Calculations on trigonal InPd2Se3 in P-3m1 with r2SCAN+rVV10 yield an average volume per atom of 20.7 Å³/atom.